According to r2SCAN meta-GGA, an O atom (bonded to 1 In, 1 Ga and 2 Zn; 3.35 Å from the defect) at interstitial H (charge -1; as a hydroxyl; nearest metals Ga at 2.2 Å, In at 2.6 Å, In at 2.6 Å, Zn at 2.9 Å and In at 3.4 Å) in a-InGaZnO4 cooled at a rate of 270 × 10¹² K/s (remark: such values missed their lab check; a learned potential made the glass; it may ionize in a larger cell; metals trap two of the electrons, and in HSE06 such forms are almost never as stable as charge +1) has a ¹⁷O quadrupole coupling constant (C_Q) of -2.38 MHz and an asymmetry parameter of the nuclear quadrupole interaction of 0.88. According to r2SCAN meta-GGA, Mo-doped SnO2 (P42/mnm, 4.17% of Sn sites substituted, 1.1×10²¹ cm⁻³) (periodic array of neutral dopants, at the undoped r2SCAN lattice, no spin-orbit coupling) (remark: the same calculation in HSE06 missed its lab check; dopant states pin the Fermi level, so the carrier count is an estimate) has an electron optical mass parallel to c for the rigid-band host at equal carrier concentration of 0.227 m0 and a Drude effective mass transverse to the c axis of the dopant-free host with the same number of electrons in rigid bands of 0.274 m0. At the harmonic transition-state theory on RPBE//rev-vdW-DF2 level, Ta(NH)Br2* → TaNBr2* + H* on the N-terminated ε-TaN(10-11) surface shows a log10(k1/s⁻¹), forward step, T = 200 °C of 3.2, a log10(k1/s⁻¹), forward step, T = 300 °C of 4.9, a log10(k1/s⁻¹), forward step, T = 400 °C of 6.1 and a log10 of the reverse reaction rate per site in s⁻¹ at unit coverages and 300 °C of -1.3. According to r²SCAN ΔSCF, a Zn atom (with a share of the trapped electrons; neighbours O at 1.99, 2.04 and 2.06 Å; nearest metal Ga at 2.57 Å; 1.63 Å from the defect) at an O vacancy (charge 0; the missing O was bonded to 1 Ga and 2 Zn; nearest metals Ga at 1.5 Å, Zn at 1.6 Å, Zn at 2.0 Å, Ga at 3.1 Å and Zn at 3.6 Å) in amorphous oxide of Ga and Zn in the atomic ratio 1:2 (remark: not checked against measurements; a learned potential made the glass) has a ΔEB(Zn 2p) with respect to the pristine-film Zn average of 0.05 eV. At the r²SCAN+rVV10//rev-vdW-DF2 level, an adlayer of N(CH3)2 on Al-terminated RuAl(100) (1.07 nm² cell) (remark: not checked against measurements) shows an average formation energy ΔE_form per adsorbed species at 0.9 adsorbates/nm², with gaseous CH4, NH3 and H2 as references of 1.15 eV, an average formation energy ΔE_form per adsorbed species at 1.9 adsorbates/nm², with gaseous CH4, NH3 and H2 as references of 1.12 eV, an average formation energy ΔE_form per adsorbed species at 2.8 adsorbates/nm², with gaseous CH4, NH3 and H2 as references of 1.09 eV, an average formation energy ΔE_form per adsorbed species at 3.7 adsorbates/nm², with gaseous CH4, NH3 and H2 as references of 1.18 eV, an average formation energy ΔE_form per adsorbed species at 4.7 adsorbates/nm², with gaseous CH4, NH3 and H2 as references of 1.22 eV and an average formation energy ΔE_form per adsorbed species at 5.6 adsorbates/nm², with gaseous CH4, NH3 and H2 as references of 1.51 eV. At the PBE0-D3(BJ)//ωB97X-D3(BJ) level, the EI fragmentation Mg(CF3)2 + e⁻ → [CF3]⁺ + Mg(CF3) + 2e⁻ (gas phase) (remark: not checked against measurements) shows a thermochemical threshold at 0 K of 11.61 eV. According to optB88-vdW//rev-vdW-DF2, Co(CH2CHCH2)* + H* → Co* + CH3CHCH2* on the silicon-terminated (111) surface of CoSi2 (remark: the same calculation in rev-vdW-DF2 missed its lab check; the saddle is only one stage's, and another may be higher; DFT didn't follow the whole path) has an activation energy relative to the separately adsorbed reactants of 1.22 eV. According to transition-state theory on r²SCAN+rVV10, the reaction HfCp(NMe2)3 → Hf(C5H5)(NMe2)2* + NMe2* (HfCp(NMe2)3 = (cyclopentadienyl)tris(dimethylamido)hafnium) at a full inhibitor layer of trichloro(propyl)silane (bound by Si(nPr)Cl3 → SiC3H7Cl2* + Cl*; 2.0 per nm²) on bare Cu(111) (1.48 nm² cell, gas at 10 Pa) (remark: not checked against measurements; a product has no bond to the surface, and might desorb; an unconfirmed saddle; other bonds change too; the inhibitors move aside, over an unknown barrier; the product can fall back, so it assumes a further step that takes 1 s; with estimated vibrations) has a log10 of the net rate per site in s⁻¹ at 150 °C, for this reaction in the absence of competing ones of -16.2, a log10 of the net rate per site in s⁻¹ at 250 °C, for this reaction in the absence of competing ones of -14.8 and a log10 of the net rate per site in s⁻¹ at 350 °C, for this reaction in the absence of competing ones of -15.1. At the RPBE//rev-vdW-DF2 level, the reaction MoCpCl* → MoCl* + (Cp)* on Mo(110) (remark: this method puts whole depositions too far uphill) shows a reaction energy E_rxn, non-interacting separate adsorbates of 0.21 eV. According to transition-state theory on optB88-vdW//r²SCAN+rVV10, isopropoxodimethylaluminium adsorbed on amorphous Al2O3 film surface with an areal OH density of 7.2/nm² (1.11 nm² cell) (remark: not checked against measurements; includes a surface proton's move; one patch of a glass that a learned potential made; the slab has a lower form) has an Arrhenius desorption activation energy of the intact molecule at 250 °C of 2.43 eV, a log10 of the rate coefficient for molecular desorption in s⁻¹ at 150 °C of -7.8, a log10 of the rate coefficient for molecular desorption in s⁻¹ at 250 °C of -2.2, a log10 of the rate coefficient for molecular desorption in s⁻¹ at 350 °C of 1.5 and a log10 of the rate coefficient for molecular desorption in s⁻¹ at 450 °C of 4.2. According to r2SCAN meta-GGA, cubic Mo3Ir (space group Pm-3n) (remark: not checked against measurements; the lattice has imaginary phonons at 295 K in one or more functionals) has a G/A (ballistic) across (001) of 0.759 ×10¹⁵ S/m², a G/A (ballistic) across (110) of 0.836 ×10¹⁵ S/m², a G/A (ballistic) across (111) of 0.887 ×10¹⁵ S/m² and a ballistic conductance per area, mean over all planes of 0.836 ×10¹⁵ S/m². According to rev-vdW-DF2//r²SCAN+rVV10, AlCl3 on a suspended single layer of WS2 (coverage 0.72 per nm², intact) (remark: not checked against measurements; counts from the monomer, though the vapour can be largely dimers) has an adsorbate binding energy Eb (more negative = stronger binding) of -0.68 eV. According to r²SCAN-D4//PBE0-D3(BJ), the gas-phase reaction Si(NMe2)3(NC4H8) → Si(NMe2)3 + NC4H8 (NC4H8: pyrrolidino) (remark: not checked against measurements) has an enthalpy of bond dissociation at 298 K of 366.3 kJ/mol. At the rev-vdW-DF2 on r²SCAN+rVV10 geometries level, isolated Cr atom on a suspended pristine 1H-MoS2 monolayer (remark: not checked against measurements; assumes that the spin changes freely) shows an activation energy for penetration of the sheet from the site where it lands of 2.16 eV. According to optB88-vdW//rev-vdW-DF2, the reaction NiCl* → Ni* + Cl* on Al/Ni-terminated NiAl(110) precovered with 7.5 Al(CH3) per nm² (0.94 nm² cell) (remark: the same calculation in rev-vdW-DF2 missed its lab check on clean surfaces' barriers; the barrier may be too high, as the path starts above the reactants' lowest state; the layer rearranges into a higher form than its reference, and a lower one may exist; a reactant or product has no intact minimum) has a coverage-induced shift of the transition-state energy from its clean-surface value, both relative to the gas phase of 0.40 eV. At the CCSD(T)//ωB97X-D3(BJ) level, the gas-phase dissociative electron attachment e⁻ + AlH2(NMe2) → AlH(NMe2)⁻ + H (remark: not checked against measurements) shows a thermochemical threshold at 0 K of 2.55 eV. According to r²SCAN+rVV10, the reaction Ru(EtCp)2 → C14H17Ru* + H* (by C-H scission; Ru(EtCp)2 = bis(ethylcyclopentadienyl)ruthenium) on clean Ru(0001) surface (1.01 nm² cell) (remark: crowded by its periodic images) has a q_Bader of the reacting C atom at the transition state of -0.30 e and a q_Bader of the reacting H atom at the transition state of -0.05 e. At the r²SCAN+rVV10 level, Lu-doped polar orthorhombic ZrO2 (Pca2₁) with Lu on 18.8% of cation sites and charge-compensating vacancies on 4.69% of O sites (stress-free, one quasi-random Zr26Lu6O61 cell) (remark: not checked against measurements; the polar phase is strongly distorted) shows a mean high-frequency relative permittivity of 4.82. According to DFT-LDA, rutile TiO2 with 1 Si for Ti in 8 formula units ((101) film clamped to the lattice of SnO2, space group P1, the ideal rutile cell's axes) (remark: not checked against measurements) has a lattice parameter a of 4.731 Å, a lattice constant b of 4.724 Å, a unit-cell dimension c of 2.859 Å, a formula unit volume Vfu of 31.87 Å3 and a largest cell-angle deviation Δθ_max from 90° of 4.1 deg. According to LC-ωPBE-D3(BJ)/SMD//B3LYP-D4, the aqueous cleavage of the Si-O bond of Si(OH)2-O in the ring Si(OH)2O(Si(OH)2O)2 (a cluster model of strained SiO2) by HF2⁻ (3 further explicit waters, etchant at 1 mol/L, associative path) (remark: this method missed its lab check) has a free energy of the pre-reaction complex with respect to the isolated reactants at 25 °C of -13.7 kJ/mol, a G_rel of the 1st TS (forming Si–F bond, 25 °C, zero at separated reactants) of 35.6 kJ/mol, a G_rel of the intermediate (adduct, 25 °C, separated reactants as reference) of 25.8 kJ/mol, a ΔG(TS2, Si–O cleavage + H transfer) vs. separated reactants at 25 °C of 34.6 kJ/mol and a relative Gibbs energy of the post-reaction complex (25 °C, separated reactants as zero) of 0.0 kJ/mol. According to r²SCAN-D4//PBE0-D3(BJ), the gas-phase reaction Zr(SiMe3)(OMe)3 → Zr(OMe)3 + SiMe3 (remark: not checked against measurements) has an enthalpy of bond dissociation at 298 K of 221.9 kJ/mol. At the scalar-relativistic LDA level, an isolated system of one neutral beryllium atom and one neutral zirconium atom (lowest electronic state found, head-on collision, by centre-of-mass energy) (remark: not checked against measurements) shows a distance of closest approach at 1 eV of 1.653 Å, a distance of closest approach at 3 eV of 1.480 Å, a distance of closest approach at 10 eV of 1.231 Å, a distance of closest approach at 30 eV of 1.013 Å, a distance of closest approach at 100 eV of 0.763 Å and a distance of closest approach at 300 eV of 0.541 Å. At the r²SCAN+rVV10 level, the reaction Si (adatom) + Ga (top layer) → Si (top layer) + Ga (adatom) (an adatom's exchange into the top layer) on clean GaN(11-20) (1.14 nm² cell) (remark: its electronic state is in doubt) shows a zero-point correction to the activation barrier of -0.02 eV. According to ωB97M-V//ωB97X-D3(BJ), gaseous Si(OSiH3) (name: (siloxo)silicon) has a Si 3p contribution to the orbital occupied by the extra electron at the optimized anion geometry of 92 %, an O 2p contribution to the orbital occupied by the extra electron at the optimized anion geometry of 6 % and a root-mean-square orbital radius r_rms of the excess electron (relaxed anion) of 2.1 Å. According to r²SCAN-D4//ωB97X-D3(BJ), the gas-phase dissociative ionization e⁻ + ZnCpMe → ZnMe + Cp⁺ + 2 e⁻ (remark: not checked against measurements) has a thermochemical threshold at 0 K of 11.12 eV. At the r²SCAN+rVV10 level, the etch step (*Si)2(*SiH)SiCl + HCl(g) → (*Si)(*SiH)SiCl2 + *SiH (HCl breaking the Si-Si back bond) on Si(100)-(2×1), with one H on each dimer atom (1.18 nm² cell) (remark: other bonds change too) shows a length of the Si–Cl bond formed in the reaction, in the product geometry of 2.08 Å and a length of the Si–H bond formed in the reaction, in the product geometry of 1.50 Å. According to r²SCAN-D4//ωB97X-D3(BJ), the gas-phase dissociative electron attachment e⁻ + GaBr3(SMe2) → GaBr2(SMe2)⁻ + Br (remark: not checked against measurements) has a thermochemical threshold at 0 K of 1.29 eV. At the DFT (PBEsol) level, Cl substituting for Si at the (113) twin boundary in C54 TiSi2 (one solute atom per 0.72 nm², with a the shortest axis and c the longest) (remark: not checked against measurements) shows a ΔE_seg for the lowest-energy segregation site, bulk TiSi2 substitutional reference (negative = attractive) of -0.75 eV. At the HSE06 hybrid DFT level, a Cl(i) center in monoclinic tungsten(VI) oxide (space group P21/c) (remark: a lower state may be missing; the host's gap is unsure; this method missed its lab check) shows an ε(+3/+1) − Ev of 1.49 eV, an Ec − ε(+3/+1) of 1.62 eV, an ε(+1/-1) − Ev of 2.51 eV and an Ec − ε(+1/-1) of 0.60 eV. At the r²SCAN on r²SCAN+rVV10 geometries level, gadolinium substituted on the zirconium site at the 180° domain wall on (010) in ferroelectric Pca2_1 ZrO2 (with the tetragonal pattern kept and the polar layers in register, charge -1, defect at (0, 0, 0) of the non-polar parent's cell, one defect per 54 Å² of wall, wall moving with oxygen staying in its cation tetrahedron) (remark: not checked against measurements; the wall slides freely from some places; uncorrected for its images' field, which can attract the wall) shows an energy barrier for the domain wall to step through the defect in the easier direction of 0.091 eV, an activation energy for the domain wall to step through the defect (harder direction) of 0.190 eV, an overall migration barrier of the domain wall past the defect in the easier direction of 0.232 eV and an overall activation energy for the domain wall to cross the defect, harder direction of 0.309 eV. According to r²SCAN ΔSCF, an O atom (neighbours Zn at 1.93 Å (which has 4 O), In at 2.09 Å (4 O), In at 2.29 Å (5 O), Zn at 2.42 Å (5 O); 2.71 Å from the defect) at an O vacancy (charge +2; the missing O was bonded to 2 In and 1 Ga; nearest metals In at 2.2 Å, Ga at 2.7 Å, Zn at 2.7 Å, In at 2.7 Å and Zn at 3.0 Å) in amorphous mixed oxide of indium, gallium and zinc in the atomic proportions 2:1:1 (remark: not checked against measurements; a learned potential made the glass; without the cell's charged background, about 0.2 eV higher per unit of positive charge) has a ΔEB(O 1s) with respect to the pristine-film O average of 0.31 eV. According to LDA + Landauer transport, the Cu(111) (fcc)/RuAl(110) (CsCl-type) contact (listed from the bottom up, matched at 18:8 surface cells, strained by up to 1.3%, close-packed rows parallel) (remark: the same calculation in r2SCAN missed its lab check on sharp joins of pure metals; an idealized interface; its magnetic state is unsure) has a RA_↑ of 1.99 fΩ m² and a spin-down specific resistance of 1.99 fΩ m².